We ran r2SCAN on La2Ni4PtAs3 (space group P-4m2, tetragonal) and found that its E_f is -0.83 eV/atom.
We ran r2SCAN on HfZrTiNi3PdAs4 (space group Pm, monoclinic) and found that its E_f is -0.80 eV/atom.
When tungsten tetraboride (WB4) (space group P63/mmc, hexagonal) is calculated with r2SCAN, the E_f is -0.24 eV/atom.
When Ba2Be2UO6 (space group R-3m, rhombohedral) is calculated with r²SCAN+U, the E_f is -3.17 eV/atom.
We ran r2SCAN on Ti2Co2In (space group Cmmm) and found that its E_f is -0.24 eV/atom.
When BaHg2F6 (space group P-31m) is calculated with r2SCAN, the E_f is -2.40 eV/atom.
We ran r2SCAN on LaAg10Al2 (space group Fmmm, orthorhombic) and found that its E_f is -0.13 eV/atom.
When Na2BaMnCl8 (space group P2/m, monoclinic) is calculated with r²SCAN+U+rVV10, the E_f is -1.78 eV/atom.